DFT results

formula & symmetry & system & theory & remark & result \\
\hline
Mo2NiPd11Zn2 & I4/mmm & - & GGA-PBEsol & - & volume 14.1 Å³/atom \\
Cs2MnSe2 & Ibam & - & r²SCAN+rVV10 & not the ground state & maximum local spin moment 4.449 μ_B \\
Mg3Cd2BeS3Te3 & Cm & - & GGA-PBEsol & - & CBM effective mass 0.19 m_e \\
Ruddlesden-Popper Ba2ZrO4 & - & (100) surface plane, slab thickness = 4.2 Å & HSE06 hybrid DFT & - & theoretical electronic band gap 3.83 eV \\